First-principles data

vdW-DF3-opt1 gives Zn2MgCa3N2Sb2 [Pm] (with the lattice vectors of Ca3MgZn2N2As2) a calculated energy gap of 0.00 eV.
PET-MAD-S 1.6 (machine-learned potential) gives Ir2MoHg [P4/mmm] an average volume per atom of 15.8 Å³/atom.
MS2 gives Mn2N [Pnnm] (remark: doubtful: it includes the strain energy of another functional's geometry) a formation energy from the elements of -0.31 eV per atom.
PBEsol predicts that Rh5ZnTi2 [I4/mmm] has an average volume per atom of 13.7 Å³/atom.
PET-MAD-S 1.6+D3(BJ) (machine-learned potential) predicts that C20H20S2 [P-1] (at 2 gigapascals) has a softest optical mode frequency at q = 0 (negative if unstable) of 57.93 cm⁻¹.
MACE-MPA-0 (machine-learned potential) gives NiCoYAs2 [P4/nmm] a softest optical mode frequency at q = 0 (negative if unstable) of 26.26 cm⁻¹.
LDA predicts that Ge3Cl2Br4 [P-3m1] ((0001) biaxial strain, ε = +1.2%) has an effective mass of electrons of 0.43 mₑ.
HSE06 gives VRu8 [I4/mmm] a calculated energy gap of 0.00 eV.